DFT results

ScCp3 adsorbed on hydroxylated α-Al2O3(0001), with 15.3 bridging OH per nm², coverage 0.73 per nm², intact / r2SCAN+rVV10 / closest nonbonded contact between adsorbate H and surface O: 2.17 Å / largest adsorption-induced change in Sc-C bond length: -0.042 Å
HNMe2 adsorbed on bare α-MoO3(010), coverage 0.77 per nm², intact / r2SCAN+rVV10 (remark: the gap nearly closes, so it's sensitive to the cell and method) / closest nonbonded contact between adsorbate H and surface O: 2.51 Å / largest adsorption-induced change in C-N bond length: -0.016 Å / largest adsorption-induced change in C-H bond length: -0.013 Å
CHF3 adsorbed on α-cristobalite SiO2(101) with 4.9 Si-CH3 per nm², coverage 0.61 per nm², intact / r2SCAN+rVV10 / closest nonbonded contact between adsorbate H and surface O: 2.40 Å / largest adsorption-induced change in C-F bond length: 0.004 Å / largest adsorption-induced change in C-H bond length: -0.002 Å